First-principles data

Formula & Space group & Theory & Remark & Result \\
\hline
CdSc4Ir2 & R-3m, no. 166 & DFT (PBEsol) & - & formation energy from the elements -0.67 eV per atom \\
BeNa2F4 & I-42m & SevenNet-0 (machine-learned potential) & doubtful: the cell is unstable against strain in DFT & c11 83.17 GPa; c12 18.73 GPa; c13 -0.24 GPa; c33 21.42 GPa; c44 -10.11 GPa \\
CsRbPtH4 & I-4m2 & HSE06 hybrid DFT & - & cell volume per atom 23.2 Å³/atom \\
GaAl4P4As & R3m & TM & - & CBM effective mass 0.33 mₑ \\